Calculated properties

| crystal | space group | case | method | mean atomic volume [A^3/atom] |
|---|---|---|---|---|
| tetragonal intermetallic Y4Ag3In | P4/mmm, No. 123 | - | DFT-r2SCAN | 24.5 |
| tetragonal ordered Ag2Te0.5S2.5 | I4/m, No. 87 | 7.5 GPa | CHGNet 0.3.0 (machine-learned potential) | 18.4 |